Simulation summary

| Formula | Symmetry | System | Functional | Remark | Result | experimental value |
|---|---|---|---|---|---|---|
| Hf$_{3}$Zr$_{2}$Ge$_{3}$ | P6$_{3}$/mcm | In$_{\mathrm{Ge}}$, 1 in 12 | r²SCAN | - | cell length a 8.039 Å; c-axis length 5.588 Å; average of the 11 shortest interatomic distances from the doping site 2.995 Å; per-atom volume change ΔV/V$_{0}$ 1.330 % | - |
| ZrTi$_{2}$NbN$_{4}$ | P4mm | Hf$_{\mathrm{Ti}}$ (site 1 of 2), 1 in 8 | LDA | - | density of electronic states g(E) within roughly 0.4 eV on either side of the Fermi level 0.434 states/eV per atom | - |
| RhBiSe(001) surface | P2$_{1}$3 | 6.3 Å film | PBEsol | - | surface energy σ 0.76 J/m2 | - |
| MgCd3Te4 | Pm | neutral Cd vacancy (site 3 of 3), 32-atom cell | DD-r2SCANH | - | calculated largest eigenvalue gap in the neighborhood of the Fermi level 1.728 eV; highest spin magnetic moment among all atomic sites 0.286 μB | - |
| Ca3FeN3 | Cmcm | (001) surface, 9.9 Å film | MS1 | - | ionisation energy 3.01 eV | - |
| ZrFeNi$_{2}$Pd$_{2}$ | Imm2 | - | WC | - | total magnetic moment per atom 0.59 μB/atom | - |
| Sc$_{3}$Pd$_{2}$NiSn$_{3}$ | P-62m | neutral Sc$_{\mathrm{i}}$, 27-atom cell | r²SCAN | - | maximum host-atom displacement 0.752 Å | - |
| PtSiS(100) surface | Pca2$_{1}$ | 8.6 Å film | HSE06 | - | CBM depth below vacuum 4.59 eV | - |
| FeOBr | P2/c | neutral O$_{\mathrm{i}}$, 24-atom cell | r2SCANh | - | calculated largest eigenvalue gap in the neighborhood of the Fermi level 2.334 eV; calculated E$_{LUMO}$ − E$_{HOMO}$ 2.334 eV; total spin magnetic moment of the cell 0.000 μB; highest spin magnetic moment among all atomic sites 4.000 μB | - |
| Hg$_{2}$InSe(110) surface | C2/m | 3.9 Å film | HISS | - | ionisation energy 4.96 eV | - |
| TiIrZnGa | F-43m | - | r²SCAN | - | cell length a 6.123 Å; density 10.86 g/cm^3; mean NN distance 2.651 Å; shortest nearest-neighbor distance 2.651 Å | - |
| Zr$_{8}$Sn | - | film with its surfaces parallel to the (110) planes, about 14 Å thick ({100} on the underlying cubic axes), with Ti for the outermost Zr | r²SCAN | - | total magnetic moment per atom 0.64 μB/atom | - |
| ordered Sn$_{0.75}$Ge$_{0.25}$SSe | - | neutral V$_{\mathrm{Se}}$ (site 1 of 4) in a sheet, 36-atom cell | rev-vdW-DF2 | - | ionisation energy 5.85 eV | - |
| Ti$_{5}$Ga$_{3}$ | C2/c | - | HISS | - | density of electronic states g(E) within roughly 0.4 eV on either side of the Fermi level 0.378 states/eV per atom; spin polarization P close to the Fermi level 14.04 %; highest spin magnetic moment among all atomic sites 0.779 μB | - |
| HfTiAuN(001) surface | Cmcm | 8.6 Å film | PBEsol | - | calculated E$_{gap}$ 0.00 eV | - |
| W2MnB2 | P4/mbm | - | r2SCAN+rVV10 | not the ground state | density of electronic states g(E) within roughly 0.4 eV on either side of the Fermi level 0.335 states/eV per atom; spin polarization P close to the Fermi level -7.46 %; highest spin magnetic moment among all atomic sites 2.582 μB | - |
| ilmenite-type ZnSnO$_{3}$(0001) surface | R-3 | 14.0 Å film | PBEsol | - | ionisation energy 6.93 eV | - |
| ordered Sr$_{2}$Mg$_{0.5}$Zn$_{0.5}$Sb$_{0.5}$As$_{1.5}$ | Cm | - | r²SCAN | - | volume 29.4 Å3/atom | - |
| ordered Sn$_{0.5}$Ge$_{0.5}$Si$_{2}$N$_{4}$ | Pm | - | r²SCAN | doubtful | hole effective mass (harmonic mean over directions) 1.409 m₀ | - |
| LiCu$_{2}$TaSe$_{2}$S$_{2}$ | P2 | - | LDA | doubtful | hole effective mass (harmonic mean over directions) 0.725 m₀ | - |
| Ba$_{2}$InO$_{3}$Br | P4/nmm | neutral V$_{\mathrm{O}}$ (next to 2 In), 28-atom cell | HSE06 | - | calculated largest eigenvalue gap in the neighborhood of the Fermi level 1.562 eV; calculated E$_{LUMO}$ − E$_{HOMO}$ 1.562 eV | - |
| Hf$_{5}$ZrCoIn$_{2}$ | Amm2 | - | PET-OMat-S (machine-learned potential) | - | transverse sound velocity v$_{t}$ of the polycrystalline aggregate 2.117 km/s; Debye temperature Θ$_{D}$ from the average sound velocity 254.8 K | - |
| Ca2AlSi | Amm2 | (010) surface, 11.1 Å film | PBEsol | - | surface energy σ 0.97 J/m2 | - |
| Sr2NbN3 | C2/c | Ir substituting for Nb, 1 in 4 | MACE-MPA-0 (machine-learned potential) | - | substitution energy E$_{sub}$ 5.15 eV | - |
| Mg$_{2}$ScCd | I4/mmm | - | r²SCAN | - | density of electronic states g(E) within roughly 0.4 eV on either side of the Fermi level 0.487 states/eV per atom | - |
| Ba$_{4}$Au$_{3}$ | - | film with its surfaces parallel to the (10-11) planes, about 9 Å thick | BLYP | - | density of electronic states g(E) within roughly 0.2 eV on either side of the Fermi level 0.878 states/eV per atom | - |
| Ti$_{4}$C$_{3}$Bi | R-3m | - | PBEsol | - | calculated E$_{gap}$ 0.00 eV | - |
| TaIr$_{5}$(100) surface | Cmmm | 3.9 Å film | BLYP | - | E$_{vac}$ − E$_{F}$ 4.11 eV | - |
| KIn$_{2}$ClBr$_{2}$(110) surface | I4/mmm | 6.4 Å film | PET-MAD-S 1.6 (machine-learned potential) | - | surface energy σ 0.05 J/m2 | - |
| Si5C3 | P3m1 | (11-20) surface, 6.3 Å film | HSE03 | doubtful: it includes the strain energy of another functional's geometry | surface energy σ 1.53 J/m2 | - |
| CsTlCu$_{2}$Cl$_{4}$(010) surface | I222 | 11.9 Å film | HSE06 | - | calculated E$_{gap}$ 4.42 eV | - |
| InAlN2 | P3m1 | neutral Al-on-In antisite, 36-atom cell | DD-r2SCANH | - | calculated largest eigenvalue gap in the neighborhood of the Fermi level 2.590 eV; calculated E$_{LUMO}$ − E$_{HOMO}$ 2.590 eV | Al0.5In0.5N (alloy, wurtzite, P63mc): optical gap 2.56 eV (film, sputtered on sapphire, degenerate n-type 10^20-10^21 cm-3, Burstein-Moss shifted) |